Simulation summary

| compound | symmetry | case | functional | remark | mean electron mass [m_e] |
|---|---|---|---|---|---|
| Ca3SSe2 | P3m1, trigonal | - | GLLB-SC | - | 0.58 |
| SnGeSi2O8 | C2 | -1.2% biaxial strain in the (100) plane | PBE | - | 0.63 |
| β-magnesium diphosphate | C2/m, monoclinic | under biaxial strain of -1.6% in the (001) plane | PBE+D3(BJ) | - | 0.46 |
| BaCaZrTiO6 | F-43m, cubic | - | r2SCAN | - | 0.66 |
| B2NP | Pmm2, orthorhombic | - | PBE+D3(BJ) | - | 0.58 |
| SrCaO2 | P-6m2, hexagonal | +2% [1-100] uniaxial strain, lateral dimensions fixed | PBE | doubtful | 0.77 |
| ScIn2BN4 | Pm, monoclinic | - | BLYP | - | 0.20 |
| Ba2ZrPbO6 | Fm-3m, cubic | - | optB88-vdW | - | 0.35 |
| Mo4S3Se5 | Pm, monoclinic | +1% [100] uniaxial strain, lateral dimensions fixed | GFN1-xTB (tight binding) | doubtful: it relaxed to a cell whose proportions differ from the given one's by over 8% | 0.87 |
| ZnGa2SiO6 | I4/m, tetragonal | - | r2SCAN+D3(BJ) | - | 0.31 |
| TiSiC2 | P3m1, trigonal | - | r2SCAN | doubtful | 0.95 |
| SbNbC2 | - | 2D form, uniaxially strained in-plane by -2.4%, normal to a shortest lattice vector | GLLB-SC | - | 0.25 |
| ScIn2AlO6 | R3, rhombohedral | in the unit cell of ScGa2AlO6 | WC | - | 0.40 |
| Rb5PBr2 | P4/mmm, tetragonal | - | PBE+D3 | - | 0.25 |
| CdAlS2Cl | P2/m, monoclinic | at a pressure of 3 GPa | PBEsol+D3(BJ) | - | 0.27 |
| WMoSe4 | - | sheet, +2% biaxial strain in its plane | WC | - | 0.39 |
| Ge2ZrTiO6 | Pmm2, orthorhombic | - | PBE | - | 0.51 |
| thenardite (sodium sulphate) | Fddd, orthorhombic | - | PBEsol | - | 0.53 |
| Ca5As3H | P63/mcm, hexagonal | under biaxial strain of +2% in the (0001) plane | GLLB-SC | - | 1.05 |
| NaAgTa2O6 | R3, rhombohedral | - | PBEsol | - | 0.45 |
| SnGeSSe3 | - | 2D form | PBEsol | doubtful: the gap is so narrow that the bands may be inverted | 0.37 |
| Ga10P8SbAs | Pm, monoclinic | - | PBE | doubtful: the gap is so narrow that the bands may be inverted | 0.07 |
| GeSi2N4 | P21/m | +1% uniaxial strain along [010] | GFN1-xTB (tight binding) | - | 0.99 |
| GaAlPSb | I-4m2, tetragonal | - | r2SCAN | - | 0.13 |